First-principles data

PBEsol gives HfZrSi₂As₂ [No. 99] a calculated energy gap of 0.00 eV.